When the etch step (*N)SiF3 + COF2(g) → *N(COF) + SiF4(g) (COF2 breaking the last Si-N back bond; once the site has reacted with 2 HF; the site also has a dative bond) on (0001) face of beta-Si₃N₄ carrying 6.0 NH₂ and 6.0 NH groups per square nanometer (1.50 nm² surface cell) is calculated with r²SCAN+rVV10 (remark: this method missed its lab check on barriers; a higher saddle may lie on the way; a lower path may exist; other bonds change too; the by-product is still bonded; the reference surface relaxed to a lower form; the saddle covers only a later part of the step; the saddle covers only part of the step), the reverse barrier (from the adsorbed products) is 3.12 eV.
When the band of the O-H stretch of weakly hydrogen-bonded OH bonded to Si (one mode per cell) at the reacting site before the step O-HfCl3* + tBuOH → O-HfCl2(OtBu)* + HCl (earlier: HfCl4 binds at O-H and loses Cl as HCl) on α-cristobalite SiO₂(101) with a single-silanol density of 4.9 nm⁻² (cell area 1.6 nm²) is calculated with PBEsol (remark: not checked against measurements; rough, from few k-points), the infrared intensity (per cell, summed over both in-plane directions) is 450 km/mol.
We ran PBEsol at r²SCAN's lattice on Si on the Zr site adjacent to Ga on the Zr site in m-O₂Zr (charge -1, C1 symmetry, local vibrational mode: the highest of 3) (remark: its lab check passed, but had no case like this) and found that its harmonic wavenumber is 860 cm-1.
We ran rev-vdW-DF2 on the surface reaction CH₃CNCH₃_ads → CH₃CNCH₂_ads + H_ads on NiSi(010) terminated by both Ni and Si atoms (axis convention b < a < c) (remark: not checked against measurements) and found that its reaction energy (each species adsorbed separately) is 0.18 eV.